Simulation summary

- boron oxide (R-3c), 2D sheet, 3 layers: rev-vdW-DF2 energy of cleavage 0.28 J m-2
- Zr3Mg2O8 (P6_3mc), neutral O vacancy (next to 1 Mg and 3 Zr), 26-atom cell: r²SCAN avg. 1NN radial relaxation around the defect (+ outward, − inward) -0.022 Å, maximum host-atom displacement 0.136 Å
- Nb2MoTaHfC5 (Imm2): LAK (remark: doubtful: it includes the strain energy of another functional's geometry) HfTa2Nb2C5–HfMo2Nb2C5 mixing energy (Imm2 endmembers as reference) -4.453 meV per atom
- potassium hexafluorozirconate (C2/c): SevenNet-l3i5 (machine-learned potential) enthalpy of formation -3.43 eV atom⁻¹